Calculated properties

the SiHOCH(CH$_{3}$)$_{2}$ adsorbate on a Si/Ti-terminated (131) slab of C54-type TiSi$_{2}$ (bulk axes a < b < c) was studied in rev-vdW-DF2, where its net Bader charge on the adsorbate equals -0.33 e, its work function change on adsorption (one adsorbate per 1.11 nm²) equals -0.51 eV and its highest harmonic wavenumber of the adsorbate equals 3019 cm-1.
Within DFT-PBEsol, a single Nb adatom at an A step (with a square microfacet) of Ir(111) (remark: the same calculation in r2SCAN+rVV10 missed its lab check on barriers) is found to have a hopping barrier on the upper terrace of 0.520 eV, a hopping barrier along the step's foot of 0.959 eV, a barrier for descending the step by a hop, from its upper edge of 1.125 eV, a Ehrlich-Schwoebel barrier by a hop (descent saddle less terrace saddle) of 0.604 eV, a barrier for descending the step by exchange, from its upper edge of 0.714 eV and a Ehrlich-Schwoebel barrier by exchange (descent saddle less terrace saddle) of 0.194 eV.
the reaction Cu(cyclo[CH2CH2CHCHCH2CHCHCH])(hfac)* → Cu(hfac)* + cyclo[CH2CH2CHCHCH2CHCHCH]* on Al/Cu-terminated θ-CuAl2(101) (hfac: hexafluoroacetylacetonate) was studied in harmonic transition-state theory on rev-vdW-DF2 (remark: this method missed its lab check on barriers), where its log10 of the backward rate constant in s⁻¹ (300 °C, per site at unit coverages) equals 6.2.
A surface Hf atom (bonded to 5 O, and to C of the adsorbate; 1.0 Å below the adsorbate-free surface's top heavy atom) beside reacted CF2 (split into CF (on Hf and O) and F (on Hf)) on clean monoclinic HfO$_{2}$($\bar{1}$11) surface (areal coverage of 0.76 per square nanometer) was studied in r²SCAN ΔSCF on r²SCAN+rVV10 geometries (remark: its lab check passed, but had no case like this; other products may be lower; less sure for a transition metal in a compound), where its core-level Hf 4f7/2 binding-energy shift (relative to the substrate's own line) equals -0.06 eV, its initial-state part of the Hf 4f7/2 shift (relative to the substrate's own line) equals -0.17 eV and its final-state (screening) part of the Hf 4f7/2 shift (relative to the substrate's own line) equals 0.11 eV.
Within ωB97M-V//r²SCAN+rVV10, the ligand transfer F* + HBr → Br* + HF, which hands Br to a top Zr atom (originally bonded to 6 F) on β-phase ZrF$_{4}$(100) (periodic surface cell, 1.54 nm² in area) (remark: not checked against measurements) is found to have an adsorption energy before reaction (negative if bound) of -0.58 eV, a reaction energy (from the separated reactants to the separated products) of 0.27 eV, a reaction energy (from the separated reactants to the adsorbed products, before desorption) of -0.20 eV and a desorption energy of the gaseous product of 0.47 eV.
Si-N bond breaking by H$_{3}$PO$_{4}$(aq) in SiCN modeled as a SiF$_{3}$-NHSi(CH$_{3}$)$_{3}$ cluster (associative pathway, 3 additional explicit waters, etchant concentration 1 mol/L) was studied in ωB97M-V/SMD//B3LYP-D4 (remark: this method missed its lab check; no saddle was found, so a constrained structure stands in for it), where its electronic energy of the fifth transition state relative to the separated reactants (Si-N breaks) equals -45.9 kJ/mol.
antipolar orthorhombic (Pbca) Hf0.75Zr0.25O2 with Gd on 6.25% of the cation sites and compensating vacancies on 1.56% of the O sites (stress-free, one quasi-random Hf23Zr7Gd2O63 cell) was studied in r²SCAN+rVV10, where its mean Bader charge of Gd equals 2.21 e, its mean Bader charge of Hf equals 2.73 e, its mean Bader charge of Zr equals 2.68 e and its mean Bader charge of O equals -1.36 e.
The band of the bend of OH bonded to Hf and Si (one mode per cell) at the reacting site after the step O-HfBr3* + H2S → O-HfBr2(SH)* + HBr (earlier: HfBr4 binds at O-H and loses Br as HBr) on α-cristobalite SiO2(101) with 4.9 single silanols per nm² (1.6 nm² cell) was studied in HSE06-D3(BJ) (remark: not checked against measurements; the product may have lower forms), where its infrared intensity (per cell, field normal to the surface) equals 180 km/mol.
Within DFT-r2SCAN, an O atom (bonded to 3 Ga; 3.82 Å from the defect) at interstitial H (charge +1; as a hydroxyl; nearest metals Ga at 2.3 Å, Ga at 2.6 Å, In at 2.6 Å, In at 3.0 Å and Ga at 3.0 Å) in a-In–Ga–Zn–O with cation ratio In:Ga:Zn = 2:3:1 (remark: not checked against measurements; a learned potential made the glass; without the cell's charged background, about 0.2 eV higher per unit of positive charge; with the core hole its sign may differ) is found to have an initial-state O 1s binding-energy shift (relative to its element's mean in the defect-free film) of 0.33 eV and an initial-state O 1s binding-energy shift (relative to the same atom without the defect) of 0.03 eV.
the gas-phase dissociative electron attachment e⁻ + BMe3(PMe3) → BMe2(PMe3)⁻ + CH3 was studied in CCSD(T)//ωB97X-D3(BJ) (remark: not checked against measurements), where its thermochemical threshold energy at 0 K equals 3.80 eV.
Within rev-vdW-DF2, SiH2I2 adsorbed on Si-terminated MnP-type RhSi(011) (axes b < a < c) precovered with 12.6 Si per nm² (1.58 nm² cell) (remark: this method missed its lab check on clean surfaces; the search may have missed a lower arrangement of the layer) is found to have an adsorption energy (negative if bound) of -0.64 eV.
Within HISS, V_O near an interface of HfO$_{2}$/SiO$_{2}$/Si(001) (0.1 Å into amorphous SiO$_{2}$ from interface 3 (second SiO$_{2}$/HfO$_{2}$ interface), site bonded to 3 Hf) (remark: one site in one model; shallow levels aren't counted) is found to have a stable charge with the Fermi level at the VBM of Si of 1 e and a stable charge with the Fermi level at the CBM of Si of 0.00 e.